{"compound": "MgSbO₂Br", "space_group": "P2₁/m, No. 11", "method": "r²SCAN+rVV10", "volume [Å³/atom]": 17.4}
{"compound": "Mg₃PtAu₂Ga₃", "space_group": "P6̄2m, No. 189", "method": "r²SCAN", "volume [Å³/atom]": 17.4}
{"compound": "La₂RhSi₃", "space_group": "Fmmm, No. 69", "method": "r²SCAN", "volume [Å³/atom]": 21.7}
{"compound": "Sc2Ag2Al", "space_group": "Cmmm", "method": "r²SCAN", "volume [Å³/atom]": 19.3}